DFT results

Q: What does RPBE give for F at the coincidence-site interface formed by Mo(110) and 3C-SiC(111) with Si termination (Γ = 1/0.84 atoms/nm², 6:5 interface supercell, twisted by 19.5°, SiC lattice strained 2.3% and 0.2%) (remark: not checked against measurements; an idealized interface, with no sites tried inside the SiC)?
A: The ΔE_seg for the most stable segregation site, bulk Mo substitutional reference (negative = attractive) is -2.45 eV.